Calculated properties

With AM05, we obtain for LaZrSi (100) (space group P4/nmm) (d$_{slab}$ = 8.5 Å) an E$_{vac}$ − E$_{F}$ of 2.14 eV.

With DFT (r2SCAN), we obtain for RhPd$_{4}$ (10-11) (space group R-3m) (d$_{slab}$ = 9.4 Å) an E$_{vac}$ − E$_{F}$ of 4.92 eV.

With DFT-PBEsol, we obtain for the (11-20) facet of silver indium selenide (AgInSe$_{2}$) (space group R-3m) (d$_{slab}$ = 9.9 Å) an E$_{vac}$ − E$_{F}$ of 4.73 eV.

Calculations on the (111) surface of Rh3Ni (space group Pm-3m) (6.4 Å film) with DFT-PBEsol yield an E$_{vac}$ − E$_{F}$ of 5.16 eV.

With DFT (LDA), we obtain for Ag$_{2}$InSe$_{2}$S (010) (space group Cc) (d$_{slab}$ = 18.7 Å) an E$_{vac}$ − E$_{F}$ of 5.91 eV.

Calculations on a (10-10) film of Y6GaAs2 (about 14 Å thick (on the ordered crystal's own axes), with La for the outermost Y) with SG4 yield an E$_{vac}$ − E$_{F}$ of 2.66 eV.

Calculations on Y$_{2}$Pt$_{2}$Sn (100) (space group P4/mbm) (d$_{slab}$ = 3.8 Å) with DFT (r2SCAN) (remark: doubtful) yield an E$_{vac}$ − E$_{F}$ of 3.34 eV.

With rev-vdW-DF2, we obtain for a (100)-oriented slab of NbIr$_{2}$Cu (~8 Å thick ({110} of the parent tetragonal lattice), outermost Cu replaced by Pd) an E$_{vac}$ − E$_{F}$ of 5.07 eV.

Calculations on AuSnBi$_{2}$ (100) (space group Pmmn) (d$_{slab}$ = 3.9 Å) with hybrid DFT (HSE06) (remark: doubtful) yield an E$_{vac}$ − E$_{F}$ of 4.28 eV.

With DFT-PBEsol, we obtain for Ta$_{5}$Nb$_{2}$Ni$_{6}$ (10-11) (space group R-3m) (d$_{slab}$ = 8.3 Å) an E$_{vac}$ − E$_{F}$ of 4.37 eV.

With HISS, we obtain for FeNi$_{6}$ (10-11) (space group R-3) (d$_{slab}$ = 8.2 Å) an E$_{vac}$ − E$_{F}$ of 4.08 eV.

With DFT-PBEsol, we obtain for the (0001) surface of Mn (space group P63/mmc) (5.9 Å film) an E$_{vac}$ − E$_{F}$ of 5.18 eV. In the lab, Mn (bcc) shows a work function of 4.1 eV.

Calculations on a Br-on-Te substitution (site 2 of 3) in a sheet of bismuth telluride (Bi$_{2}$Te$_{3}$) (substituted fraction x = 1/18) with HLE16 (remark: doubtful) yield an E$_{vac}$ − E$_{F}$ of 4.96 eV.

Calculations on Br substituting for Se (site 2 of 3) in a sheet of NiTa2Se6 (1 in 18) with DFT-PBEsol (remark: doubtful) yield an E$_{vac}$ − E$_{F}$ of 4.95 eV.

Calculations on the (110) surface of MgRuIrGe (space group F-43m) (4.3 Å film) with DFT (r2SCAN) yield an E$_{vac}$ − E$_{F}$ of 4.25 eV.

Calculations on Hf$_{3}$CoGe$_{2}$ (001) (space group Pnma) (d$_{slab}$ = 5.1 Å) with hybrid DFT (HSE06) yield an E$_{vac}$ − E$_{F}$ of 4.11 eV.